With DFT-PBEsol, we obtain for Pd3CoB4 in Pm a mean bond length between the Pd site and its 7 nearest neighbours of 2.352 Å.